Simulation summary

r²SCAN predicts that beta-RbNdMo2O8 has an electron DOS mass m_de of 3.3 m_0, a N_C (300 K) of 1.5e+20 cm⁻³, an energy offset of the second conduction band from the first of 0.00 eV, a hole mass of 4.4 m_0, a valence band DOS mass of 7.8 m_0 and an effective density of states in the valence band at 300 K of 5.5e+20 cm⁻³.
r2SCAN+rVV10 predicts that Tl4ThSe4 (space group C2/m) has an electron DOS mass m_de of 2.4 m_0, a N_C (300 K) of 9.6e+19 cm⁻³, an energy offset of the second conduction band from the first of 0.19 eV, a hole mass of 0.84 m_0, a valence band DOS mass of 0.85 m_0 and an effective density of states in the valence band at 300 K of 2e+19 cm⁻³.
r²SCAN gives Bi2O3 (space group Pbcn) an electron DOS mass m_de of 0.61 m_0, a N_C (300 K) of 1.2e+19 cm⁻³, an energy offset of the second conduction band from the first of 0.39 eV, a hole mass of 1.8 m_0, a valence band DOS mass of 3.5 m_0 and an effective density of states in the valence band at 300 K of 1.6e+20 cm⁻³.
r2SCAN+rVV10 predicts that LaPrGeCl2 (space group P3m1) has an electron DOS mass m_de of 0.98 m_0, a N_C (300 K) of 2.4e+19 cm⁻³, an energy offset of the second conduction band from the first of 1.84 eV, a hole mass of 1.3 m_0, a valence band DOS mass of 3.1 m_0 and an effective density of states in the valence band at 300 K of 1.3e+20 cm⁻³.
r²SCAN predicts that Ca4SiP4 (space group P-43n) has an electron DOS mass m_de of 1.7 m_0, a N_C (300 K) of 5.4e+19 cm⁻³, an energy offset of the second conduction band from the first of 0.00 eV, a hole mass of 1.3 m_0, a valence band DOS mass of 2.3 m_0 and an effective density of states in the valence band at 300 K of 8.9e+19 cm⁻³.
r2SCAN+rVV10 predicts that K2AuAt (space group P21/m) has an electron DOS mass m_de of 2.3 m_0, a N_C (300 K) of 8.6e+19 cm⁻³, an energy offset of the second conduction band from the first of 0.74 eV, a hole mass of 1.6 m_0, a valence band DOS mass of 2.8 m_0 and an effective density of states in the valence band at 300 K of 1.2e+20 cm⁻³.
r2SCAN+U gives Tl2AgCo3F12 (space group R-3m) an electron DOS mass m_de of 7.4 m_0, a N_C (300 K) of 5.1e+20 cm⁻³, a separation between the lowest conduction band and the next one of the same spin of 0.03 eV, a ΔE from CBM to opposite-spin CBM of 0.15 eV, a hole mass of 15 m_0 and a valence band DOS mass of 11 m_0.
r2SCAN+rVV10 predicts that Na3Li3HgBr8 (space group R-3m) has an electron DOS mass m_de of 0.42 m_0, a N_C (300 K) of 6.9e+18 cm⁻³, an energy offset of the second conduction band from the first of 2.91 eV, a hole mass of 1.9 m_0, a valence band DOS mass of 8.3 m_0 and an effective density of states in the valence band at 300 K of 6e+20 cm⁻³.
r2SCAN+rVV10 predicts that Na2O2·8H2O (space group C2/c) has an electron DOS mass m_de of 0.85 m_0, a N_C (300 K) of 2e+19 cm⁻³, an energy offset of the second conduction band from the first of 0.21 eV, a valence band DOS mass of 41 m_0, an effective density of states in the valence band at 300 K of 6.6e+21 cm⁻³ and an energy spacing of the two uppermost valence bands of 0.00 eV.
r2SCAN+U gives MgNiCrO(PO4)2 (space group Pnma) an electron DOS mass m_de of 9.1 m_0, a N_C (300 K) of 6.8e+20 cm⁻³, a separation between the lowest conduction band and the next one of the same spin of 0.00 eV, a ΔE from CBM to opposite-spin CBM of 1.80 eV, a hole mass of 4.9 m_0 and a valence band DOS mass of 4.4 m_0.
r²SCAN predicts that AgMg2AlS4 (space group I-42m) has an electron DOS mass m_de of 0.27 m_0, a N_C (300 K) of 3.4e+18 cm⁻³, an energy offset of the second conduction band from the first of 0.43 eV, a hole mass of 2.4 m_0, a valence band DOS mass of 5.6 m_0 and an effective density of states in the valence band at 300 K of 3.3e+20 cm⁻³.
r2SCAN+U+rVV10 gives C2H6NiO6 (space group P21/c) an electron DOS mass m_de of 19 m_0, a N_C (300 K) of 2.1e+21 cm⁻³, a separation between the lowest conduction band and the next one of the same spin of 0.00 eV, a hole mass of 30 m_0, a valence band DOS mass of 14 m_0 and an effective density of states in the valence band at 300 K of 1.3e+21 cm⁻³.
r2SCAN+rVV10 predicts that Tl2TmInBr6 (space group R3) has an electron DOS mass m_de of 4.1 m_0, a N_C (300 K) of 2.1e+20 cm⁻³, an energy offset of the second conduction band from the first of 0.61 eV, a hole mass of 1.6 m_0, a valence band DOS mass of 2.3 m_0 and an effective density of states in the valence band at 300 K of 8.5e+19 cm⁻³.
r2SCAN+rVV10 predicts that C30H36Br2N2O4 (space group P-1) has an electron DOS mass m_de of 6.9 m_0, a N_C (300 K) of 4.6e+20 cm⁻³, an energy offset of the second conduction band from the first of 1.37 eV, a hole mass of 3.8 m_0, a valence band DOS mass of 3.6 m_0 and an effective density of states in the valence band at 300 K of 1.7e+20 cm⁻³.
r²SCAN predicts that FrAlH4 (space group I41/amd) has an electron DOS mass m_de of 0.70 m_0, a N_C (300 K) of 1.5e+19 cm⁻³, an energy offset of the second conduction band from the first of 0.74 eV, a hole mass of 2.6 m_0, a valence band DOS mass of 5.5 m_0 and an effective density of states in the valence band at 300 K of 3.2e+20 cm⁻³.
r2SCAN+rVV10 gives GdHIF (space group R-3m) an electron DOS mass m_de of 44 m_0, a N_C (300 K) of 7.3e+21 cm⁻³, a separation between the lowest conduction band and the next one of the same spin of 0.00 eV, a hole mass of 1.6 m_0, a valence band DOS mass of 3.1 m_0 and an effective density of states in the valence band at 300 K of 1.4e+20 cm⁻³.
r²SCAN predicts that TlGdW2O8 (space group P-3m1) has an electron DOS mass m_de of 2.5 m_0, a N_C (300 K) of 9.8e+19 cm⁻³, a separation between the lowest conduction band and the next one of the same spin of 0.00 eV, a ΔE from CBM to opposite-spin CBM of 0.16 eV, a hole mass of 2.9 m_0 and a valence band DOS mass of 4.4 m_0.
r2SCAN+rVV10 predicts that K2Sn2Se5 (space group C2/c) has an electron DOS mass m_de of 0.87 m_0, a N_C (300 K) of 2e+19 cm⁻³, an energy offset of the second conduction band from the first of 0.03 eV, a hole mass of 1.2 m_0, a valence band DOS mass of 1.8 m_0 and an effective density of states in the valence band at 300 K of 5.9e+19 cm⁻³.
r2SCAN+rVV10 gives NaAgSn2Br6 (space group R3) an electron DOS mass m_de of 4.0 m_0, a N_C (300 K) of 2e+20 cm⁻³, an energy offset of the second conduction band from the first of 0.01 eV, a hole mass of 0.99 m_0, a valence band DOS mass of 0.96 m_0 and an effective density of states in the valence band at 300 K of 2.3e+19 cm⁻³.
r2SCAN+rVV10 gives PbLu2Te4 (space group P2/m) an electron DOS mass m_de of 1.3 m_0, a N_C (300 K) of 3.6e+19 cm⁻³, an energy offset of the second conduction band from the first of 0.11 eV, a hole mass of 0.45 m_0, a valence band DOS mass of 1.0 m_0 and an effective density of states in the valence band at 300 K of 2.7e+19 cm⁻³.
r²SCAN predicts that BiCdIrO6 (space group P-31c) has an electron DOS mass m_de of 5.7 m_0, a N_C (300 K) of 3.5e+20 cm⁻³, a separation between the lowest conduction band and the next one of the same spin of 0.17 eV, a hole mass of 1.5 m_0, a valence band DOS mass of 2.7 m_0 and an effective density of states in the valence band at 300 K of 1.1e+20 cm⁻³.
r²SCAN predicts that RbLiThO3 (space group Cmcm) has an electron DOS mass m_de of 0.52 m_0, a N_C (300 K) of 9.4e+18 cm⁻³, an energy offset of the second conduction band from the first of 0.74 eV, a hole mass of 1.5 m_0, a valence band DOS mass of 3.9 m_0 and an effective density of states in the valence band at 300 K of 1.9e+20 cm⁻³.
r²SCAN gives Bi2PdO5 (space group Pnma) an electron DOS mass m_de of 2.9 m_0, a N_C (300 K) of 1.2e+20 cm⁻³, an energy offset of the second conduction band from the first of 0.00 eV, a hole mass of 3.7 m_0, a valence band DOS mass of 7.6 m_0 and an effective density of states in the valence band at 300 K of 5.2e+20 cm⁻³.
r²SCAN gives BaMgBe2Cl8 (space group R-3) an electron DOS mass m_de of 1.6 m_0, a N_C (300 K) of 5e+19 cm⁻³, an energy offset of the second conduction band from the first of 0.74 eV, a hole mass of 9.9 m_0, a valence band DOS mass of 17 m_0 and an effective density of states in the valence band at 300 K of 1.8e+21 cm⁻³.
r2SCAN+rVV10 gives Na3Ce2USe6 (space group C2/m) an electron DOS mass m_de of 1.0 m_0, a N_C (300 K) of 2.5e+19 cm⁻³, a separation between the lowest conduction band and the next one of the same spin of 0.13 eV, a ΔE from CBM to opposite-spin CBM of 0.31 eV, a hole mass of 12 m_0 and a valence band DOS mass of 12 m_0.
r2SCAN+rVV10 predicts that C8H2Cl5N (space group P21/m) has an electron DOS mass m_de of 3.0 m_0, a N_C (300 K) of 1.3e+20 cm⁻³, an energy offset of the second conduction band from the first of 0.18 eV, a hole mass of 4.2 m_0, a valence band DOS mass of 4.8 m_0 and an effective density of states in the valence band at 300 K of 2.6e+20 cm⁻³.
r2SCAN+rVV10 gives C2H6N4O (space group P21/c) an electron DOS mass m_de of 2.8 m_0, a N_C (300 K) of 1.2e+20 cm⁻³, an energy offset of the second conduction band from the first of 0.08 eV, a hole mass of 4.0 m_0, a valence band DOS mass of 5.6 m_0 and an effective density of states in the valence band at 300 K of 3.3e+20 cm⁻³.
r2SCAN+U gives Sr2Ni3F10 (space group C2/m) an electron DOS mass m_de of 13 m_0, a N_C (300 K) of 1.2e+21 cm⁻³, a separation between the lowest conduction band and the next one of the same spin of 0.01 eV, a hole mass of 21 m_0, a valence band DOS mass of 18 m_0 and an effective density of states in the valence band at 300 K of 1.9e+21 cm⁻³.
r2SCAN+rVV10 gives K2Yb2BiAs (space group P4mm) an electron DOS mass m_de of 0.70 m_0, a N_C (300 K) of 1.5e+19 cm⁻³, an energy offset of the second conduction band from the first of 0.25 eV and an energy spacing of the two uppermost valence bands of 0.00 eV.
r2SCAN+U gives RaV(PO4)2 (space group C2/m) an electron DOS mass m_de of 8.7 m_0, a N_C (300 K) of 6.5e+20 cm⁻³, a separation between the lowest conduction band and the next one of the same spin of 0.12 eV, a hole mass of 9.0 m_0, a valence band DOS mass of 13 m_0 and an effective density of states in the valence band at 300 K of 1.1e+21 cm⁻³.
r²SCAN gives VCrGa (space group I4mm) an electron DOS mass m_de of 6.1 m_0, a N_C (300 K) of 3.7e+20 cm⁻³, a separation between the lowest conduction band and the next one of the same spin of 0.52 eV, a ΔE from CBM to opposite-spin CBM of 0.15 eV, a hole mass of 2.0 m_0 and a valence band DOS mass of 2.1 m_0.
r2SCAN+rVV10 gives (C6H8N2)(C6I2F4) (space group P-1) an electron DOS mass m_de of 4.3 m_0, a N_C (300 K) of 2.3e+20 cm⁻³, an energy offset of the second conduction band from the first of 0.89 eV, a hole mass of 7.6 m_0, a valence band DOS mass of 6.4 m_0 and an effective density of states in the valence band at 300 K of 4e+20 cm⁻³.